Calculated properties

Q: What does r2SCAN+U give for trigonal SrCaMnF$_{6}$ (strontium calcium manganese fluoride) in P312, no. 149?
A: The effective density of states in the valence band at room temperature is 1e+21 cm⁻³, the E(VB) − E(VB−1) in the spin channel of the valence-band maximum is 0.00 eV and the depth of the opposite-spin valence-band top below the VBM is 2.60 eV.

Q: What does r²SCAN give for PdPt14Al in Amm2?
A: The closest Pt–Al contact distance is 2.72 Å, the d$_{NN}$(Pt–Pt) is 2.73 Å and the closest Pd–Pt contact distance is 2.74 Å.

Q: What does r²SCAN give for Ti8Co2PdSb4 in I-42m?
A: The absolute local spin moment on Ti including SOC is 0.34 μ_B.

Q: What does r²SCAN give for the 193Ir Mössbauer spectrum of orthorhombic YbIrSb (ytterbium iridium antimonide) in Pnma, no. 62?
A: The Ir Mössbauer isomer shift with respect to iridium metal is 0.02 mm/s.

Q: What does r²SCAN give for orthorhombic SrTaO$_{3}$ (strontium tantalum oxide) in Pnma, no. 62?
A: The interband contribution to ε$_{2}$ at 3 eV is 0.41 and the interband contribution to ε$_{2}$ at 5 eV is 0.41.

Task: estimate the r²SCAN result for orthorhombic EuFe$_{2}$AsN in Cmcm, no. 63.
Answer: net spin moment 0.0 μB per atom

Task: estimate the r²SCAN result for ZnMnTiS4 in Imma.
Answer: modulus of elasticity in shear 32.1 GPa, modulus of elasticity 84.9 GPa, Poisson ratio 0.32, theoretical density 3.72 g/cm3, K 79.6 GPa and universal elastic anisotropy (A$_{U}$) 0.72

Q: What does r²SCAN give for tetragonal intermetallic LaNiCuIn$_{2}$ in P4/nmm, no. 129?
A: The Cu 3d electron count per atom (filled states) is 9.7, the normalized first moment of the occupied Cu 3d projected density of states about E$_{F}$ is -3.00 eV, the In 5s electron count per atom (filled states) is 1.2, the normalized first moment of the occupied In 5s projected density of states about E$_{F}$ is -5.69 eV, the In 5p electron count per atom (filled states) is 2.3 and the normalized first moment of the occupied In 5p projected density of states about E$_{F}$ is -2.27 eV.

Task: estimate the r²SCAN result for tetragonal intermetallic ScHfZnAl in P4mm, no. 99.
Answer: mean Bader charge on scandium atoms 1.35 e, mean Bader charge on hafnium atoms 0.86 e, mean Bader charge on zinc atoms -1.14 e and mean Bader charge on aluminum atoms -1.06 e

Q: What does r2SCAN+rVV10 give for La6As2P3Te in C2/m?
A: The interband contribution to ε$_{2}$ at 3 eV is 7.7 and the interband contribution to ε$_{2}$ at 5 eV is 7.7.

Task: estimate the r2SCAN+U result for orthorhombic BaTbMn$_{2}$O$_{6}$ (barium terbium manganese oxide) in Cmmm, no. 65.
Answer: ρλ figure of merit along the worst transport axis 35.0 ×10⁻¹⁶ Ω m² and transport spin polarization 100 %

Q: What does r²SCAN give for tetragonal YCo$_{4}$Sb$_{2}$ (yttrium cobalt antimonide) in P4$_{2}$/mnm, no. 136?
A: The average QTAIM atomic volume of Y is 15.4 Å^3, the average QTAIM atomic volume of Co is 13.1 Å^3 and the average QTAIM atomic volume of Sb is 24.2 Å^3.

Task: estimate the r2SCAN+rVV10 result for trigonal Bi$_{3}$Te$_{2}$Se in P$\bar{3}$m1, no. 164.
Answer: total solar absorptance of an opaque surface 41 %, luminous transmittance of a 10 nm thick film 9 %, width of the photon-energy range with hyperbolic dispersion 0.00 eV and average interband dielectric loss factor ε″ over the 800–2500 nm band 22

Task: estimate the r²SCAN result for Mg4ZnGa2 in Cmcm.
Answer: interband contribution to ε$_{2}$ at 3 eV 9.5 and interband contribution to ε$_{2}$ at 5 eV 1.7

Task: estimate the r²SCAN result for SrCaTi2O6 in Cmcm.
Answer: average QTAIM atomic volume of Sr 14.9 Å^3, average QTAIM atomic volume of Ca 11.8 Å^3, average QTAIM atomic volume of Ti 6.7 Å^3 and average QTAIM atomic volume of O 12.6 Å^3

Q: What does r²SCAN give for trigonal intermetallic ScZr$_{2}$Ir$_{3}$ in P$\bar{3}$m1, no. 164?
A: The mean atomic volume is 18 Å³ per atom.